Q: What does r2SCAN+rVV10 give for CsHTe [Amm2]?
A: The energy spacing of the two uppermost valence bands is 0.03 eV.

Q: What does r²SCAN give for Na2CdHfO4 [P2/m]?
A: The 4d orbital population per Cd atom (occupied states) is 9.9, the occupied Cd 4d band centre relative to the VBM is -6.72 eV, the 5d orbital population per Hf atom (occupied states) is 1.8, the occupied Hf 5d band centre relative to the VBM is -3.52 eV, the 2p orbital population per O atom (occupied states) is 5.2 and the occupied O 2p band centre relative to the VBM is -2.30 eV.